{"formula": "BiSb7O12", "sg": "No. 1", "xc": "GGA-PBEsol", "average nearest-neighbor distance around Sb (CN = 5) [Å]": 2.272}